First-principles data

Formula  Symmetry  Method  Remark  E_f [eV/atom]
W3CoNiAl3  P-62c  hybrid DFT (HSE06)  doubtful: it includes the strain energy of another functional's geometry  0.20
Al6Cu3LiNi2Y6  P-6  optPBE-vdW  doubtful: it includes the strain energy of another functional's geometry  -0.49
C2SiW  R3m  optB88-vdW  doubtful: it includes the strain energy of another functional's geometry  0.16
BaFe2O8P2  R-3  DFT (r2SCAN)  -  -2.40